hydroxylated rutile-phase SnO2(110) with 4.7 on-top OH and 4.7 bridging OH per square nanometre, C atom (in C2H8NOSn; bonded to 3 H and N; one of 2 alike) of the adsorbed product of the step (O)2Sn(NMe2)2* + H2O → (O)2Sn(NMe2)(OH)* + HNMe2 (earlier: Sn(NMe2)4 binds at O-H and loses NMe2 as HNMe2, then the grafted group loses NMe2 as HNMe2 to another O-H), at a coverage of 0.78/nm² by r2SCAN+rVV10 (remark: one NMe2 had taken a further hydrogen beforehand, which the equation doesn't show; the product may have lower forms) -> r(C-H) 1.09 angstrom, r(C-N) 1.48 angstrom, Δz above the uppermost heavy atom of the adsorbate-free surface 2.0 angstrom
clean Si(111)-(2×2) adatom–rest-atom surface, C atom (bonded to H and 2 C) of intact adsorbed acetylacetone (enol), at a coverage of 0.65/nm² by r2SCAN+rVV10 (remark: the real surface's full reconstruction is left out; at best metastable, as a reacted form is lower) -> r(C-H) 1.09 angstrom, shortest C–C bond 1.34 angstrom, maximum bond distance r_max(C–C) 1.50 angstrom, Δz above the uppermost heavy atom of the adsorbate-free surface 1.5 angstrom
clean Cu(100) surface, C atom (in CH3In; bonded to 3 H and In) of reacted InMe3 (split into CH3In (on Cu) and 2 × CH3 (on Cu)), at a coverage of 0.99/nm² by r2SCAN+rVV10 (remark: other products may be lower) -> r(C-H) 1.09 angstrom, r(C-In) 2.16 angstrom, Δz above the uppermost heavy atom of the adsorbate-free surface 4.1 angstrom
hydroxylated wurtzite ZnO(0001), with 5.6 bridging OH per nm², C atom (in C6H16NSi; bonded to 3 H and C; one of 4 alike) of reacted SiH3(NiPr2) (split into C6H16NSi (on O) and H (on Zn)), coverage 0.92 per nm² by r2SCAN+rVV10 (remark: the slab has an unscreened polarization field; other products may be lower) -> r(C-H) 1.09 angstrom, r(C-C) 1.53 angstrom, Δz above the uppermost heavy atom of the adsorbate-free surface 3.9 angstrom
(001)-oriented anatase TiO2 after surface hydroxylation (4.7 × 10¹⁴ terminal OH groups/cm²), C atom (in C2H4O; bonded to H, O and C, and to O of the surface) of reacted MeCHO (turned into C2H5O2 (with OH from the slab, on Ti)), at a coverage of 0.78/nm² by r2SCAN+rVV10 (remark: the real surface's full reconstruction is left out; other products may be lower) -> r(C-H) 1.10 angstrom, r(C-O) 1.41 angstrom, r(C-C) 1.51 angstrom, length of the C-O bond to the substrate 1.42 angstrom, Δz above the uppermost heavy atom of the adsorbate-free surface 1.1 angstrom
uncovered (100) face of Si0.5Ge0.5, reconstructed into asymmetric dimers with primitive (2×2) periodicity, C atom (bonded to H and 2 C) of intact adsorbed acetylacetone (enol), at a coverage of 0.82/nm² by r2SCAN+rVV10 (remark: one random arrangement of the alloy) -> r(C-H) 1.08 angstrom, shortest C–C bond 1.34 angstrom, maximum bond distance r_max(C–C) 1.49 angstrom, Δz above the uppermost heavy atom of the adsorbate-free surface 2.2 angstrom
p(2×2) asymmetric-dimer reconstruction of clean Ge(100), C atom (bonded to H, 2 C and Co; one of 5 alike) of intact adsorbed CoCp(CO)2, at a coverage of 0.78/nm² by r2SCAN+rVV10 -> r(C-H) 1.08 angstrom, shortest C–C bond 1.42 angstrom, maximum bond distance r_max(C–C) 1.44 angstrom, r(C-Co) 2.06 angstrom, Δz above the uppermost heavy atom of the adsorbate-free surface 1.8 angstrom
β-Si3N4(0001) (6.0 NH2/nm², 6.0 NH/nm²), C atom (in a molecule with no bond to the surface; bonded to 3 H and C; one of 4 alike) of intact adsorbed Hf(NEtMe)4, at a coverage of 0.67/nm² by r2SCAN+rVV10 -> r(C-H) 1.09 angstrom, r(C-C) 1.53 angstrom, Δz above the uppermost heavy atom of the adsorbate-free surface 7.6 angstrom